Task: estimate the r²SCAN (on a learned potential's structures, which DFT didn't relax again where its forces were small, with any size correction from that potential's own relaxations) result for Cs4SiBr3 (I-43m) (ion: Br, by: vacancy, directions: 1) (remark: here with no correction for the supercell's size).
Answer: migration barrier for Br by vacancies along the easiest path 0.31 eV